Computed values

HSE06, on the structure from r2SCAN, of the electrons alone, at long wavelengths predicts that Ca₂₄Ru₅VO₃₆ (P3̄, No. 147) has a refractive index n of 2.046 and a double refraction of 0.053.
r2SCAN, of the electrons alone, at long wavelengths gives Ho2TeS2 (Immm) a refractive index n of 2.492 and a double refraction of 0.317.
r2SCAN, of the electrons alone, at long wavelengths gives Hf₃ZrO₈ (P1̄, No. 2) a refractive index n of 2.149 and a double refraction of 0.086.
r2SCAN, of the electrons alone, at long wavelengths predicts that Cs3Sr2H7 (I4/mmm) has a refractive index n of 1.719 and a double refraction of 0.002.
r2SCAN, of the electrons alone, at long wavelengths predicts that Bi₂Si₂O₇ (C2/m, No. 12) has a refractive index n of 1.994 and a double refraction of 0.144.
HSE06, of the electrons alone, at long wavelengths gives Ca₃Cu₁₂MgSn₁₆O₄₈ (Fmm2, No. 42) a refractive index n of 2.053 and a double refraction of 0.001.
r2SCAN, of the electrons alone, at long wavelengths gives ScAlCO (P6₃mc, No. 186) a refractive index n of 2.650 and a double refraction of 0.400.
r2SCAN, of the electrons alone, at long wavelengths predicts that PbHf(BO3)2 (R-3) has a refractive index n of 1.964 and a double refraction of 0.096.
r2SCAN, of the electrons alone, at long wavelengths gives ilmenite-type ZnGeO₃ (R3̄, No. 148) a refractive index n of 2.002 and a double refraction of 0.043.
HSE06, of the electrons alone, at long wavelengths gives La8GaAl7O24 (R-3) a refractive index n of 2.044 and a double refraction of 0.017.
r2SCAN, of the electrons alone, at long wavelengths predicts that AgGa₂AsSe₂ (I4̄m2, No. 119) has a refractive index n of 3.058 and a double refraction of 0.092.
B3LYP, of the electrons alone, at long wavelengths predicts that Pb₇MgZr₈O₂₄ (P1, No. 1) has a refractive index n of 2.193 and a double refraction of 0.032.
r2SCANh, of the electrons alone, at long wavelengths predicts that tetragonal zircon BiVO₄ (I4₁/amd, No. 141) has a refractive index n of 2.253 and a double refraction of 0.298. Experiment gives BiVO4 (phase not stated) a refractive index of 2.45 (at 670 nm, mean index).
HSEsol, of the electrons alone, at long wavelengths gives B1 BaO a refractive index n of 1.932 and a double refraction of 0.000. As measured, BaO (Fm-3m) has a refractive index of 1.98 (rock-salt, at 589 nm).
r2SCAN, of the electrons alone, at long wavelengths gives orthorhombic SnSe (Pnma, No. 62) a refractive index n of 3.877 and a double refraction of 0.259. When SnSe (Pnma) is measured, the refractive index is 3.8 (at 589 nm).
r2SCAN, of the electrons alone, at long wavelengths gives SrAl₂SiO₃N₂ (P2₁2₁2₁, No. 19) a refractive index n of 1.811 and a double refraction of 0.029.